At the PBEsol level, the (1 0 0) facet of YSc4N5 (space group C2/m, No. 12) (18.6 Å slab) shows a conduction band minimum below the vacuum level of 3.61 eV. At the PBEsol level, Pd2SeO (space group Fmmm, No. 69) (remark: doubtful) shows a density of states within about 0.4 eV of the Fermi energy of 0.412 states/eV per atom. According to PBE, the (0 0 1) facet of orthorhombic PdGe (9.5 Å slab) has an average nearest-neighbour interatomic distance of 2.521 Å, a film thickness measured between the outermost atomic centers of 8.446 Å and a shortest nearest-neighbor distance of 2.501 Å. According to PBE, a 2D slab of WSSe (space group R3m, No. 160) (1-layer) (remark: doubtful) has an ionisation energy of 5.77 eV. According to PBE, ordered Sc0.5In0.5N (space group P4/mmm, No. 123) has a mean atomic volume of 12.4 Å³/atom. According to PBE, the (11-20) surface of Pb3C2Ge (space group P3m1) (4.0 Å film) has a conduction band minimum below the vacuum level of 4.13 eV. According to MACE-MPA-0 (machine-learned potential), InCu3O2 (space group R-3m) (remark: doubtful: it relaxed to a cell whose proportions differ from the given one's by over 8%; without LO-TO splitting) has a highest optical phonon frequency at Γ of 610 cm^-1. According to SevenNet-0+D3(BJ) (machine-learned potential), O_i[0] in Hf3SnO8 (space group P-43m, No. 215) (vs. pure elements, 24 atoms/cell) has a defect formation enthalpy ΔHf of 1.52 eV. At the revPBE level, a sheet of PtS2 shows a calculated maximum bandgap in the neighbourhood of the Fermi energy of 1.786 eV and a calculated energy gap between occupied and unoccupied states of 1.786 eV. According to PBE, V_S[0] in PdSeS (space group P21/c, No. 14) (vs. pure elements, 24 atoms/cell) (remark: doubtful: it relaxed to a cell whose proportions differ from the given one's by over 8%) has a defect formation enthalpy ΔHf of 2.21 eV. At the LDA level, a 2D slab of orthorhombic GeSe (1-layer) (remark: doubtful: it includes the strain energy of another functional's geometry) shows a ΔHf of -0.10 eV atom⁻¹. At the LDA level, Li_i[0] in Se (space group P3121, No. 152) (calculated in a cell of 27 atoms) shows a maximum atomic displacement in the host lattice of 0.204 Å.